Crystal; Symmetry; Case; Functional; Remark; Result
antiperovskite Sc3InN; Pm-3m; -; GGA-PBE; -; minimum optical phonon frequency ω_min at the Γ point (imaginary modes negative) 148.6 cm-1
ZrTiNb4N6; C2; external pressure of 3 GPa; DFT-LDA; -; calculated energy band gap 0.00 eV
TaW; Cmmm; -; MACE-MPA-0 (machine-learned potential); -; formation enthalpy -0.07 eV/atom
ScPb2TaO6; Pmm2; -3% uniaxial deformation along [100]; mBJ; doubtful; hole effective mass (harmonic mean over directions) 0.625 m_e
ScGaN2; R-3m; -; WC; -; calculated direct gap E_g,dir 2.604 eV
AlAsO4; P3221; -; GGA-PBEsol; -; calculated direct gap E_g,dir 4.021 eV
YPb2NbO6; P4/mmm; -; HSE06 hybrid DFT; -; calculated direct gap E_g,dir 2.475 eV
TiYSc2O6; R32; external pressure of 10 GPa; mBJ; -; calculated energy band gap 0.00 eV
hexagonal TiB2; -; -; r2SCAN meta-GGA; -; minimum optical phonon frequency ω_min at the Γ point (imaginary modes negative) 518.6 cm-1
LaYO3; P3m1; -1.5% isotropic strain within the (10-10) plane; DFT-LDA; -; calculated direct gap E_g,dir 4.275 eV
Si7C6Ge; Imm2; -; PET-OMat-S (machine-learned potential); -; "VRH shear modulus G 142.4 GPa; isotropic Young's modulus in the Voigt–Reuss–Hill (VRH) scheme 335.7 GPa"
Si7Ge4Sn3; Cm; -; PET-OMat-S (machine-learned potential); -; θ_D from the mean sound velocity 361.7 K